Calculated properties

We ran PBEsol ΔSCF on r²SCAN geometries on a Ti atom (bonded to 5 N at 1.98 to 2.47 Å, 1 O at 2.02 Å and 1 F at 2.05 Å; bonded to the added F; 0.3 Å outside the electrode's outer plane) at interstitial F (2.1 Å into the monoclinic ZrO2(010) from the electrode's outer plane) in a stack of monoclinic ZrO2(010) between TiN(001) electrodes with 5.5 more O per nm² (remark: atoms' shifts narrowly missed their lab check; one small model of the interface; includes a wider rearrangement of the stack) and found that its defect-induced shift in the Ti 2p binding energy of the same atom is 0.28 eV, its Ti 2p core-level shift in the initial-state approximation, with respect to the same atom in the absence of the defect is 0.31 eV and its final-state relaxation contribution to the Ti 2p BE shift vs. the same atom with no defect is -0.03 eV. When a titanium dopant on a silicon site paired with a gallium dopant on a silicon site in 4H-SiC (4H polytype, charge -1, on the Si site with 4 C at 1.89 to 1.90 Å and the Si site with 4 C at 1.88 to 1.89 Å, atom: Ti with 4 C at 1.97 to 2.02 Å, part of the defect) is calculated with r²SCAN ΔSCF (remark: such values missed their lab check, which had only other elements), the Ti 2p core-level binding energy shift relative to substitutional Ti on the Si site in charge state 0 is -0.56 eV, the Ti 2p BE shift due to initial-state effects, relative to the Ti-on-Si defect at q = 0 is -0.55 eV and the final-state component of the Ti 2p CLS (vs. Ti_Si with q = 0) is -0.01 eV. We ran PBEsol ΔSCF on r²SCAN geometries on a vanadium dopant on a titanium site in rutile TiO2 (charge +1, atom: Ti with 6 O at 1.88 to 2.13 Å, 3.5 Å from the defect) (remark: such values missed their lab check, which had only other elements) and found that its Ti 2p binding energy shift with respect to the pristine bulk is -0.07 eV.